## a-SiO2 surface, OH coverage 4.1 nm⁻², reaction O-H* + (O)2InMe* → (O)3In* + CH4 (later ligand exchange; following O-H* + InMe3 → O-InMe2* + CH4 and then O-H* + O-InMe2* → (O)2InMe* + CH4; the grafted In is bonded to two O of the surface), A = 1.45 nm² per surface cell
RPBE//r²SCAN+rVV10 results
remark: r2SCAN+rVV10 missed its lab check on barriers; may be largely strain; one patch of a glass that a learned potential made
barrier height with respect to the start of the path: 1.48 eV
ΔE‡_overall, largest rise from any state to a subsequent one, desorption step included: 1.72 eV

## Si(110)-H surface, reaction SiHCl(g) + H* → SiH2Cl* (insertion in a surface bond) at a surface Si atom, A = 1.25 nm² per surface cell
HSE06-D3(BJ)//r²SCAN+rVV10 results
remark: not checked against measurements
activation barrier from the adsorbed state: 0.15 eV
transition-state energy relative to the separated reactants: -0.71 eV
E_a,rev: 1.83 eV